crystal; symmetry; system; functional; remark; result
clean Si(001)-2×1 with −1.5% in-plane biaxial strain; -; "reaction SiH2Cl2(g) → SiH2Cl* + Cl* (dissociative adsorption; the two halves go to the two atoms of one dimer) at whichever two nearby dimer atoms give the lowest path (bare Si and bare Si), 2.29 nm² cell"; rev-vdW-DF2//r2SCAN+rVV10; not checked against measurements; "adsorption energy before reaction (negative if bound) -0.43 eV; overall reaction energy, from the separated reactants to the product -2.14 eV"
host Hf-O bond close to the interface of an amorphous HfO2 film on amorphous In2O3; -; 1.5 Å into the amorphous HfO2 from interface 2, total charge 0, reaction: Hf-O + H2O → Hf-OH + H-O; r2SCAN+rVV10; "one path at one site in one model; the bonds that change differ from those named; not checked against measurements"; "activation energy of the forward reaction 0.74 eV; reverse reaction barrier 0.35 eV; energy of reaction (final minus initial state) 0.39 eV"
non-crystalline InGaZnO4 formed by cooling at 270 kelvin per picosecond; -; "O atom (bonded to 3 Zn; to 1 In and 3 Zn without the defect; 2.92 Å from the defect) at an O vacancy holding one H (charge -1; as H on metal; the missing O was bonded to 1 In and 3 Zn; nearest metals In at 1.6 Å, In at 1.8 Å, Zn at 2.0 Å, Zn at 3.6 Å and In at 3.9 Å)"; LAK on r2SCAN geometries; "such values missed their lab check; a learned potential made the glass; metals trap two of the electrons, and in HSE06 such forms are almost never as stable as charge +1; includes a lasting rearrangement of the glass"; oxygen-17 quadrupolar coupling C_Q 4.30 MHz
amorphous indium gallium zinc oxide with an atomic ratio of In:Ga:Zn = 4:1:1; -; "O atom (bonded to 2 In and 2 Zn; 2.46 Å from the defect) at an O vacancy (charge +2; the missing O was bonded to 2 In and 2 Zn; nearest metals In at 2.0 Å, Zn at 2.4 Å, In at 2.7 Å, Zn at 2.8 Å and In at 3.4 Å)"; LAK on r2SCAN geometries; "such values missed their lab check; a learned potential made the glass; includes a lasting rearrangement of the glass"; oxygen-17 quadrupolar coupling C_Q -2.41 MHz
a 3-atom Rh cluster on Ru(0001), with a full layer of H in fcc hollows; -; lowest form found, including any reaction with the surface; r2SCAN+rVV10; it reacts with the surface, and a lower structure may well be missing; "minimum Rh-Rh interatomic distance in the cluster 2.64 angstrom; shortest interatomic distance to H in the surface 1.74 angstrom; Bader charge transfer from the cluster to the support (positive when the cluster loses electrons) 0.29 e; total Hirshfeld spin moment of the cluster 0.0 μB; adhesion energy of the cluster to the support, without cluster relaxation energy (positive = attractive) 9.35 eV"
monoclinic HfO2; P21/c, #14; B at the Hf position (BHf); r2SCAN with HSE06 band edges + a polaron self-interaction correction; "the host's gap may be too narrow; the carriers probably lie mostly on the host's atoms; this method missed its lab check"; "E(0/1-) - E_VBM 1.14 eV; E_CBM - E(0/1-) 4.54 eV"
vacancy-compensated Gd-doped Hf0.5Zr0.5O2 (monoclinic, P21/c) with 12.5% Gd on cation sites and 3.12% vacancies on O sites; -; clamped to the polar phase's (111) plane at +2% biaxial strain, in its own lowest orientation, one quasi-random Hf14Zr14Gd4O62 cell; LDA; not checked against measurements; "shortest pseudocubic lattice parameter 4.976 angstrom; intermediate-length cell edge in the pseudocubic setting 5.096 angstrom; max(apc, bpc, cpc) 5.304 angstrom"
zinc blende ZnO doped with 33.3% Cd on the cation sites; -; stress-free, one quasi-random Zn32Cd16O48 cell; HSE06 on r2SCAN+rVV10 geometries; this method missed its lab check; theoretical energy gap (counting any defect levels) 1.7 eV
amorphous indium gallium zinc oxide with an atomic ratio of In:Ga:Zn = 1:3:2; -; "In atom (neighbours O at 2.06, 2.08, 2.12, 2.14 and 2.32 Å; nearest metal In at 3.24 Å; 4.77 Å from the defect) at an O vacancy (charge +1; the missing O was bonded to 2 Ga and 1 Zn; nearest metals Ga at 1.7 Å, Ga at 1.7 Å, Zn at 2.6 Å, Ga at 3.3 Å and Zn at 3.5 Å)"; LAK on r2SCAN geometries; "a learned potential made the glass; this form is never the stable one in HSE06"; "site-projected s spin magnetisation (PAW sphere) 0.002 electrons; atomic p spin population (PAW sphere) 0.003 electrons; d spin density integrated over the atom's PAW sphere 0.001 electrons"
the reaction Al(N(CH3)2)2* + TiCpCl3* → Al(N(CH3)2)2Cl* + TiCpCl2* on Al-terminated Al3Ti(110); -; -; rev-vdW-DF2; -; "length of the breaking Ti-Cl bond in the transition state 2.99 angstrom; r(Al···Cl) of the newly forming bond in the transition structure 4.21 angstrom; imaginary frequency of the transition state (magnitude, rigid slab) 60 1/cm; ZPE(TS) − ZPE(reactant state) 0.00 eV"
Mn solute at the Σ9(114)[1-10] STGB in fcc Rh; -; one solute atom per 1.23 nm²; r²SCAN; this method missed its lab check; min E_seg vs. substitutional solute in bulk Rh (E_seg < 0: segregation favored) -0.34 eV
bare RuAl(110) surface; -; N atom (bonded to N and O) of intact adsorbed N2O, coverage 1.00 per nm²; r2SCAN ΔSCF on r2SCAN+rVV10 geometries; "its lab check passed, but had no case like this; at best metastable, as a reacted form is lower"; N 1s binding energy (referenced to the Fermi level, calibrated to one measured line) 399.20 eV
AlB2-type YB2; -; r2SCAN structure; PBEsol + Boltzmann transport with a constant mean free path; not checked against measurements; "relative resistivity change in a transverse magnetic field (orbital effect, averaged over three axes, B times mean free path of 100 T nm) 0.31 %; relative resistivity change in a transverse magnetic field (orbital effect, averaged over three axes, B times mean free path of 1000 T nm) 19 %; longitudinal Lorentz-force magnetoresistance Δρ/ρ0 (three-axis mean, B × mean free path = 100 T nm) 0.10 %; longitudinal Lorentz-force magnetoresistance Δρ/ρ0 (three-axis mean, B × mean free path = 1000 T nm) 6.7 %"
Ni substituting for Si at the Σ5 (210)[001] symmetric tilt grain boundary in fluorite NiSi2; -; one antisite atom per 1.30 nm²; GGA-PBEsol; "not checked against measurements; the cut leaves faces that lie above the crystal's plain ones"; Rice-Wang change in work of separation per antisite atom, with the antisite atom left at its as-cleaved site (negative = embrittling) 0.95 eV
gas-phase reaction Al(CH3CH2CH2CH2)(CH3)2 → Al(C2H4)(CH3)2 + C2H5; -; -; rev-vdW-DF2//PBE0-D3(BJ); not checked against measurements; ΔH_rxn at 298 K 292.3 kJ mol⁻¹
4H-SiC; -; Ag at the Si position (AgSi), 4H polytype, hexagonal (h) Si site, neutral, 3 unpaired electrons; HSE06; from a small supercell, whose images affect the defect strongly; "Ag self-force constant along the softest principal axis 11.5 eV/Å²; middle eigenvalue of the on-site force-constant matrix of Ag 12.0 eV/Å²; on-site force constant of Ag along the stiffest direction 12.0 eV/Å²"